1. ordered Al$_{0.5}$Ga$_{0.5}$BNAs in Pmm2, No. 25: MACE-MPA-0+D3(BJ) (machine-learned potential) (remark: doubtful: it relaxed to a cell whose proportions differ from the given one's by over 8%) E$_{mix}$ (ref. AlBNAs and GaBNAs, both P-6m2) 7.331 meV atom⁻¹